We ran HSE on oxygen vacancy in 1:3:2 amorphous In-Ga-Zn oxide (In:Ga:Zn cation ratio) (2 In, 1 Ga and 1 Zn in the first coordination shell of the O site, averaged over 3 sites) (remark: a learned potential made the glass; not checked against measurements) and found that its minimum activation energy for a single vacancy jump, charge state +2 is 0.65 eV. When a La monovacancy (V_La) in A-type La2O3 (N↑ − N↓ equivalent to 1 μB at q = -2 and 0 μB at q = -3) is calculated with DD-r2SCAN (remark: one charge is never the lowest (negative U); the host also self-traps holes; from an extrapolated curve; such barriers missed their lab check, and real ones can be far lower), the classical barrier for hole capture at charge state -3 (configuration-coordinate diagram) is 0.01 eV and the Marcus activation energy for hole capture by the defect in charge state -3 is 0.00 eV. When HfCl4 adsorbed on a full inhibitor layer of pivalic acid (bound by tBuCOOH + OH* → C5H9O2* + H2O; 2.8 per nm²) on amorphous SiO2 surface bearing 4.1 OH groups per nm² (at a gas pressure of 10 Pa, in a 1.45 nm² simulation cell) is calculated with transition-state theory on optB88-vdW//r2SCAN+rVV10 (remark: not checked against measurements; one patch of a glass that a learned potential made; the slab has a lower form; with estimated vibrations), the log10 of the equilibrium site occupancy (fraction of sites) by the intact molecule at 250 °C, neglecting reactions is -2.5. We ran r²SCAN on an O vacancy (charge +1; the missing O was bonded to 2 In and 1 Ga; nearest metals Ga at 1.7 Å, In at 2.0 Å, In at 2.3 Å, Ga at 3.4 Å and Ga at 3.4 Å) in amorphous In-Ga-O with In:Ga = 1:2 (remark: not checked against measurements; a learned potential made the glass; this form is never the stable one in HSE06) and found that its standard deviation of the full EPR spectrum due to In, Ga and H hyperfine splittings is 144.0 mT, its rms width of the whole ESR spectrum from In, Ga and H hyperfine coupling with the dominant nucleus omitted is 55.6 mT and its PR_spin (fraction of cell, ≈180 atoms) is 0.049. When substitutional Al (Al_Nb) in Nb (space group Im-3m) is calculated with r²SCAN (remark: the same calculation in PBEsol missed its lab check), the isotropic elastic dipole (positive for lattice expansion) is -2.7 eV. We ran RPBE on Al (space group Fm-3m) (in uniaxial strain normal to (110), lateral lattice held) (remark: past the first instability in r2SCAN) and found that its σ_true (tension, ε = 36%) is 10.2 GPa, its σ_true (tension, ε = 39%) is 10.2 GPa, its σ_true (tension, ε = 42%) is 10.2 GPa, its σ_true (tension, ε = 45%) is 10.3 GPa, its σ_true (tension, ε = 48%) is 10.3 GPa and its σ_true (tension, ε = 51%) is 10.4 GPa. When bis(ethylbenzene)molybdenum adsorbed on a full inhibitor layer of bis(dimethylamino)dimethylsilane (bound by SiMe2(NMe2)2 → SiC6H17N2* + ½ H2; 2.0 per nm²) on clean (110) surface of molybdenum (1.54 nm² surface unit cell) is calculated with rev-vdW-DF2//r2SCAN+rVV10 (remark: not checked against measurements; a structure isn't fully relaxed), the E_ads of the molecule (negative = bound) is -0.73 eV. When an O atom (neighbours Ga at 1.88 Å (which has 5 O), Zn at 2.10 Å (5 O), In at 2.14 Å (5 O), In at 2.35 Å (5 O); 2.62 Å from the defect) at an O vacancy (charge 0; the missing O was bonded to 3 In and 1 Zn; nearest metals Zn at 1.6 Å, In at 2.0 Å, In at 2.3 Å, In at 2.5 Å and Zn at 3.0 Å) in glassy InGaZnO4 is calculated with LAK with a full core hole on r2SCAN geometries (remark: such values missed their lab check; a learned potential made the glass), the O K-edge XAS onset shift vs. the same atom in the defect-free structure is -0.74 eV and the O K-edge XAS centroid shift vs. the same atom in the defect-free structure is 0.05 eV. We ran LDA on Hf0.5Zr0.5O2 in the polar orthorhombic Pca2_1 phase (single-domain (001) epitaxial film at 0% in-plane biaxial strain, single Hf16Zr16O64 SQS, 1 ∥ long axis, 3 ∥ polarization defined relative to the fluorite phase) (remark: not checked against measurements) and found that its piezoelectric stress coefficient e33 is -1.61 C/m², its piezoelectric stress coefficient e31 is -1.24 C/m², its piezoelectric stress coefficient e32 is -1.53 C/m², its piezoelectric stress coefficient e15 is -0.17 C/m² and its piezoelectric stress coefficient e24 is 0.74 C/m². When the F⁻ + WHF2⁺ ion-pair channel of gas-phase WHF3 under electron impact is calculated with CCSD(T)//ωB97X-D3(BJ) (remark: not checked against measurements), the thermochemical threshold at 0 K is 10.37 eV. When the helium–cobalt neutral-atom pair in isolation (lowest state found, E(AB) − E(A) − E(B)) is calculated with scalar-relativistic Hartree-Fock (remark: not checked against measurements), the interatomic potential energy U(r) at r = 2 Å is 0.853 eV, the interatomic potential energy U(r) at r = 2.2 Å is 0.571 eV, the interatomic potential energy U(r) at r = 2.4 Å is 0.378 eV, the interatomic potential energy U(r) at r = 2.6 Å is 0.246 eV and the interatomic potential energy U(r) at r = 2.8 Å is 0.159 eV. We ran ωB97M-V//ωB97X-D3(BJ) on fragmentation of a free In(PH3) molecule into PH3⁺ + In⁻ by inelastic electron scattering (remark: not checked against measurements; an atom's spin-orbit lowering may be too small) and found that its thermochemical threshold at 0 K is 9.62 eV. When the aqueous cleavage of the Si-O bond of SiF3-OPO(OH)2 (a cluster model of phosphosilicate glass) by water (helped by H3PO4) (3 additional explicit H₂O, etchant at 1 mol L⁻¹, associative reaction path) is calculated with ωB97M-V/C-PCM//B3LYP-D4 (remark: this method missed its lab check), the largest free energy barrier at 25 °C measured from the reactants or any preceding minimum is 28.0 kJ/mol and the log₁₀(k_TST/s⁻¹) per bond (25 °C, [etchant] = 1 M) is 7.9. When an additional bismuth atom in the amorphous WN matrix (optimized from starting points in the largest free-volume pockets, avg. over sites) is calculated with RPBE on r2SCAN geometries (remark: not checked against measurements; a learned potential made the glass; the glass settled further at some sites), the dissolution energy relative to bulk Bi is 2.24 eV. When an O atom (neighbours Ga at 1.88 Å (which has 3 O), Ga at 1.91 Å (4 O), Zn at 2.10 Å (5 O), In at 2.33 Å (5 O); 2.9 Å from the defect) at an O vacancy (charge +1; the missing O was bonded to 1 Ga and 2 Zn; nearest metals Ga at 1.8 Å, Zn at 2.0 Å, Zn at 2.2 Å, In at 2.9 Å and Ga at 3.4 Å) in amorphous In-Ga-Zn-O (In:Ga:Zn = 5:1:3) is calculated with LAK on r2SCAN geometries (remark: a learned potential made the glass; this form is never the stable one in HSE06), the s contribution to the local spin moment in the PAW sphere is 0.004 electrons and the l = 1 projected spin population in the atom's PAW augmentation sphere is 0.040 electrons. We ran LAK on a stack of orthorhombic Hf0.5Zr0.5O2 between W(001) electrodes (interface #1) (remark: one small model of the interface; the same calculation in HSE06 failed its lab check) and found that its SBH for electrons at the metal/oxide contact is 0.78 eV. When gaseous GaMe(iPr) (name: isopropyl(methyl)gallium) is calculated with ωB97M-V//ωB97X-D3(BJ), the energy change on structural relaxation of the cation after vertical ionization is -1.05 eV and the energy change of the anion on relaxation from the neutral geometry is -0.36 eV. We ran DD-PBE0 on HSE06 geometries on the F interstitial (F_i) in cubic In2O3 (charge 0, spin 1/2, about C1 symmetry, nucleus: F with 2 In at 2.12 to 2.17 Å and 1 O at 2.26 Å, part of the defect, 2.26 Å from the atom with the most spin) and found that its Fermi contact hyperfine constant for ¹⁹F is 148 MHz, its ¹⁹F dipolar hyperfine coupling T (A∥ = A_iso + 2T) is 155 MHz and its spin-up minus spin-down electron count in the atom's Voronoi cell is 0.074 electrons. We ran rev-vdW-DF2 on CH4* → CH3* + H* on Ir(111) precovered with 5.8 I/nm² (1.03 nm² surface supercell) and found that its breaking C-H bond distance at the TS is 1.53 Å, its absolute value of the transition-state imaginary frequency, frozen slab is 807 cm⁻¹, its net QTAIM charge on the adsorbate in the transition state is 0.00 e and its zero-point energy contribution to the forward activation barrier is -0.09 eV. We ran r2SCAN on r2SCAN+rVV10 geometries on a surface Ru atom (bonded to 9 Ru, and to Cl and W of the adsorbate; 0.1 Å above the adsorbate-free surface's top heavy atom) beside reacted WOCl4 (split into Cl3OW (on Ru) and Cl (on Ru)) on pristine ruthenium (0001) substrate (0.99 nm⁻² coverage) (remark: other products may be lower) and found that its ground-state partial charge on Ru from Bader analysis is 0.04 e and its atoms-in-molecules (AIM) charge on Ru with the core vacancy present and its charge counted is -0.24 e. When an O atom (bonded to 1 In and 2 Ga; 3.65 Å from the defect) at interstitial H (charge +1; as a hydroxyl; nearest metals In at 2.5 Å, In at 2.6 Å, Ga at 2.6 Å, In at 2.6 Å and In at 2.7 Å) in amorphous In-Ga-O with In:Ga = 2:1 is calculated with LAK on r2SCAN geometries (remark: such values missed their lab check; a learned potential made the glass), the C_Q (e²qQ/h) of ¹⁷O is 4.66 MHz. We ran RPBE on Cu_Al substitutional defect at the coincidence-site interface of Al3Sc(111) and TiN(111), the latter N-terminated (Γ = 1/0.87 atoms/nm², 1:4 interface supercell, twisted by 0°, TiN lattice strained -3.4% and -3.4%) (remark: the same calculation in r2SCAN missed its lab check; an idealized interface, with no sites tried inside the TiN; the conductor would break within itself first) and found that its effect of solute on work of separation, per solute atom, Rice-Wang (positive = cohesion-enhancing, negative = embrittling), Al3Sc-side fracture surface carrying the solute is 0.39 eV. When H2(ads) + I(ads) → HI(ads) + H(ads) on N/Ti-terminated TiN(100) is calculated with RPBE//rev-vdW-DF2 (remark: no saddle, and the path may rise further; the top lies below the separated reactants or products), the barrier along the proposed path, relative to the separately adsorbed reactants is 1.83 eV. We ran r2SCAN+rVV10 on the reaction Si-O + HF → Si-F + H-O of one molecule with one Si-O bond in Zn2SiO4 with an amorphous structure (at one 1.63 Å bond picked as typical, with the attacked Si bonded to 4 O, and the leaving O to 1 Si and 2 Zn at angles of 122° and 129° to the bond, before the molecule comes) (remark: a learned potential made the glass) and found that its Bader effective charge of the Si being attacked is 3.22 e and its partial charge (Bader) on the leaving O is -1.48 e.